LuNb₃(PO₄)₆ (#146); r2SCAN shifted to the HSE06 gap; onset of direct absorption at 1 per μm: 4.62 eV; calculated onset above band gap: 0.03 eV; onset of direct absorption at 10 per μm: 4.72 eV; direct absorption at 589 nm: 0.00 per μm; efficiency of an ideal solar cell 0.5 μm thick by direct absorption: 0.0 %
Y2CrSbO7 (Imma); r2SCAN+U shifted to the HSE06 gap; onset of direct absorption at 1 per μm: 4.59 eV; calculated onset above band gap: 1.06 eV; onset of direct absorption at 10 per μm: 5.80 eV; direct absorption at 589 nm: 0.00 per μm; efficiency of an ideal solar cell 0.5 μm thick by direct absorption: 0.0 %
Mn₂SeBr₂ (#166); r2SCAN+rVV10 shifted to the HSE06 gap; onset of direct absorption at 1 per μm: 3.87 eV; calculated onset above band gap: 0.53 eV; onset of direct absorption at 10 per μm: 3.90 eV; direct absorption at 589 nm: 0.00 per μm; efficiency of an ideal solar cell 0.5 μm thick by direct absorption: 0.1 %
C₁₉H₁₅F₃N₂ (#2); r2SCAN+rVV10 shifted to the HSE06 gap; onset of direct absorption at 1 per μm: 3.59 eV; calculated onset above band gap: 0.05 eV; onset of direct absorption at 10 per μm: 3.66 eV; direct absorption at 589 nm: 0.00 per μm; efficiency of an ideal solar cell 0.5 μm thick by direct absorption: 0.9 %
SrMnF₄ (#63); r2SCAN+U shifted to the HSE06 gap; onset of direct absorption at 1 per μm: 6.27 eV; calculated onset above band gap: 1.77 eV; onset of direct absorption at 10 per μm: 7.14 eV; direct absorption at 589 nm: 0.00 per μm; efficiency of an ideal solar cell 0.5 μm thick by direct absorption: 0.0 %
C₉H₁₆O₄ (#15); r2SCAN+rVV10 shifted to the HSE06 gap; onset of direct absorption at 1 per μm: 7.29 eV; calculated onset above band gap: 0.32 eV; onset of direct absorption at 10 per μm: 7.85 eV; direct absorption at 589 nm: 0.00 per μm; efficiency of an ideal solar cell 0.5 μm thick by direct absorption: 0.0 %
Tl₂SrSnCl₆ (#146); r2SCAN+rVV10 shifted to the HSE06 gap; onset of direct absorption at 1 per μm: 4.11 eV; calculated onset above band gap: 0.11 eV; onset of direct absorption at 10 per μm: 4.49 eV; direct absorption at 589 nm: 0.00 per μm; efficiency of an ideal solar cell 0.5 μm thick by direct absorption: 0.0 %
Ca₄N₂ClF (#166); r2SCAN shifted to the HSE06 gap; onset of direct absorption at 1 per μm: 3.34 eV; calculated onset above band gap: 0.02 eV; onset of direct absorption at 10 per μm: 3.60 eV; direct absorption at 589 nm: 0.00 per μm; efficiency of an ideal solar cell 0.5 μm thick by direct absorption: 2.1 %
(C₆H₁₀N₂)(ClO₄)₂ (#2); r2SCAN+rVV10 shifted to the HSE06 gap; onset of direct absorption at 1 per μm: 5.72 eV; calculated onset above band gap: 0.01 eV; onset of direct absorption at 10 per μm: 5.73 eV; direct absorption at 589 nm: 0.00 per μm; efficiency of an ideal solar cell 0.5 μm thick by direct absorption: 0.0 %
C13H23ClO (P21); r2SCAN+rVV10 shifted to the HSE06 gap; onset of direct absorption at 1 per μm: 6.83 eV; calculated onset above band gap: 0.58 eV; onset of direct absorption at 10 per μm: 8.34 eV; direct absorption at 589 nm: 0.00 per μm; efficiency of an ideal solar cell 0.5 μm thick by direct absorption: 0.0 %
NaTlMg₂F₆ (#123); r2SCAN shifted to the HSE06 gap; onset of direct absorption at 1 per μm: 5.65 eV; calculated onset above band gap: 0.00 eV; onset of direct absorption at 10 per μm: 5.71 eV; direct absorption at 589 nm: 0.00 per μm; efficiency of an ideal solar cell 0.5 μm thick by direct absorption: 0.0 %
KCu₂H₃ (#63); r2SCAN shifted to the HSE06 gap; onset of direct absorption at 1 per μm: 3.00 eV; calculated onset above band gap: 0.34 eV; onset of direct absorption at 10 per μm: 3.18 eV; direct absorption at 589 nm: 0.00 per μm; efficiency of an ideal solar cell 0.5 μm thick by direct absorption: 3.9 %
CsMnBr3 (P63/mmc); r2SCAN+U+rVV10 shifted to the HSE06 gap; onset of direct absorption at 1 per μm: 4.84 eV; calculated onset above band gap: 0.09 eV; onset of direct absorption at 10 per μm: 5.04 eV; direct absorption at 589 nm: 0.00 per μm; efficiency of an ideal solar cell 0.5 μm thick by direct absorption: 0.0 %
Fr₂RbBr₃ (#164); r2SCAN+rVV10 shifted to the HSE06 gap; onset of direct absorption at 1 per μm: 5.18 eV; calculated onset above band gap: 0.03 eV; onset of direct absorption at 10 per μm: 6.10 eV; direct absorption at 589 nm: 0.00 per μm; efficiency of an ideal solar cell 0.5 μm thick by direct absorption: 0.0 %
CuSiO₃·H₂O (#148); r2SCAN shifted to the HSE06 gap; onset of direct absorption at 1 per μm: 4.47 eV; calculated onset above band gap: 0.08 eV; onset of direct absorption at 10 per μm: 4.51 eV; direct absorption at 589 nm: 0.00 per μm; efficiency of an ideal solar cell 0.5 μm thick by direct absorption: 0.0 %
C₁₅H₁₁Cl₂NOS (#2); r2SCAN+rVV10 shifted to the HSE06 gap; onset of direct absorption at 1 per μm: 4.43 eV; calculated onset above band gap: 0.04 eV; onset of direct absorption at 10 per μm: 4.63 eV; direct absorption at 589 nm: 0.00 per μm; efficiency of an ideal solar cell 0.5 μm thick by direct absorption: 0.0 %
KYHgS₃ (#63); r2SCAN+rVV10 shifted to the HSE06 gap; onset of direct absorption at 1 per μm: 2.96 eV; calculated onset above band gap: 0.07 eV; onset of direct absorption at 10 per μm: 3.87 eV; direct absorption at 589 nm: 0.00 per μm; efficiency of an ideal solar cell 0.5 μm thick by direct absorption: 5.0 %
ZnMn2(PO4)2 (C2/c); r2SCAN+U shifted to the HSE06 gap; onset of direct absorption at 1 per μm: 5.41 eV; calculated onset above band gap: 1.17 eV; onset of direct absorption at 10 per μm: 6.85 eV; direct absorption at 589 nm: 0.00 per μm; efficiency of an ideal solar cell 0.5 μm thick by direct absorption: 0.0 %
BaV₂O₆ (#21); r2SCAN shifted to the HSE06 gap; onset of direct absorption at 1 per μm: 4.54 eV; calculated onset above band gap: 0.19 eV; onset of direct absorption at 10 per μm: 4.77 eV; direct absorption at 589 nm: 0.00 per μm; efficiency of an ideal solar cell 0.5 μm thick by direct absorption: 0.0 %
Rb₃PrTb₂Se₆ (#12); r2SCAN+rVV10 shifted to the HSE06 gap (remark: 4f levels left out); onset of direct absorption at 1 per μm: 3.33 eV; calculated onset above band gap: 0.66 eV; onset of direct absorption at 10 per μm: 3.44 eV; direct absorption at 589 nm: 0.00 per μm; efficiency of an ideal solar cell 0.5 μm thick by direct absorption: 1.7 %
YGa₂BO₆ (#15); r2SCAN shifted to the HSE06 gap; onset of direct absorption at 1 per μm: 5.54 eV; calculated onset above band gap: 0.17 eV; onset of direct absorption at 10 per μm: 6.32 eV; direct absorption at 589 nm: 0.00 per μm; efficiency of an ideal solar cell 0.5 μm thick by direct absorption: 0.0 %
barite-type PbCrO₄; r2SCAN shifted to the HSE06 gap; onset of direct absorption at 1 per μm: 3.09 eV; calculated onset above band gap: 0.17 eV; onset of direct absorption at 10 per μm: 3.37 eV; direct absorption at 589 nm: 0.00 per μm; efficiency of an ideal solar cell 0.5 μm thick by direct absorption: 3.8 %
K2Mn(SO4)F3 (Pbcn); r2SCAN+U shifted to the HSE06 gap; onset of direct absorption at 1 per μm: 4.54 eV; calculated onset above band gap: 0.91 eV; onset of direct absorption at 10 per μm: 4.61 eV; direct absorption at 589 nm: 0.00 per μm; efficiency of an ideal solar cell 0.5 μm thick by direct absorption: 0.1 %
Li₃Ca₂OsO₆ (#12); r2SCAN shifted to the HSE06 gap; onset of direct absorption at 1 per μm: 3.03 eV; calculated onset above band gap: 0.07 eV; onset of direct absorption at 10 per μm: 3.21 eV; direct absorption at 589 nm: 0.00 per μm; efficiency of an ideal solar cell 0.5 μm thick by direct absorption: 3.1 %
RaCo₂(PO₄)₂ (#148); r2SCAN+U shifted to the HSE06 gap; onset of direct absorption at 1 per μm: 4.30 eV; calculated onset above band gap: 0.34 eV; onset of direct absorption at 10 per μm: 5.72 eV; direct absorption at 589 nm: 0.00 per μm; efficiency of an ideal solar cell 0.5 μm thick by direct absorption: 0.0 %
Li2BeH4 (I-42m); r2SCAN shifted to the HSE06 gap; onset of direct absorption at 1 per μm: 6.73 eV; calculated onset above band gap: 1.49 eV; onset of direct absorption at 10 per μm: 6.84 eV; direct absorption at 589 nm: 0.00 per μm; efficiency of an ideal solar cell 0.5 μm thick by direct absorption: 0.0 %
LiYP4O12 (C2/c); r2SCAN shifted to the HSE06 gap; onset of direct absorption at 1 per μm: 8.49 eV; calculated onset above band gap: 0.36 eV; onset of direct absorption at 10 per μm: 8.78 eV; direct absorption at 589 nm: 0.00 per μm; efficiency of an ideal solar cell 0.5 μm thick by direct absorption: 0.0 %
C₁₅H₁₀F₆S₂ (#2); r2SCAN+rVV10 shifted to the HSE06 gap; onset of direct absorption at 1 per μm: 3.67 eV; calculated onset above band gap: 0.00 eV; onset of direct absorption at 10 per μm: 3.67 eV; direct absorption at 589 nm: 0.00 per μm; efficiency of an ideal solar cell 0.5 μm thick by direct absorption: 0.6 %
NdAl₃(BO₃)₄ (#155); r2SCAN shifted to the HSE06 gap (remark: 4f levels left out); onset of direct absorption at 1 per μm: 7.26 eV; calculated onset above band gap: 0.13 eV; onset of direct absorption at 10 per μm: 8.14 eV; direct absorption at 589 nm: 0.00 per μm; efficiency of an ideal solar cell 0.5 μm thick by direct absorption: 0.0 %
CuMg₁₄CoO₁₆ (#47); r2SCAN+U shifted to the HSE06 gap; onset of direct absorption at 1 per μm: 3.05 eV; calculated onset above band gap: 0.07 eV; onset of direct absorption at 10 per μm: 3.05 eV; direct absorption at 589 nm: 0.00 per μm; efficiency of an ideal solar cell 0.5 μm thick by direct absorption: 2.3 %
Sm3MgAlS7 (P63); r2SCAN shifted to the HSE06 gap (remark: 4f levels left out); onset of direct absorption at 1 per μm: 3.85 eV; calculated onset above band gap: 0.39 eV; onset of direct absorption at 10 per μm: 4.05 eV; direct absorption at 589 nm: 0.00 per μm; efficiency of an ideal solar cell 0.5 μm thick by direct absorption: 0.2 %
K₂OsO₂Br₄ (#139); r2SCAN+rVV10 shifted to the HSE06 gap; onset of direct absorption at 1 per μm: 3.91 eV; calculated onset above band gap: 0.97 eV; onset of direct absorption at 10 per μm: 4.03 eV; direct absorption at 589 nm: 0.00 per μm; efficiency of an ideal solar cell 0.5 μm thick by direct absorption: 1.1 %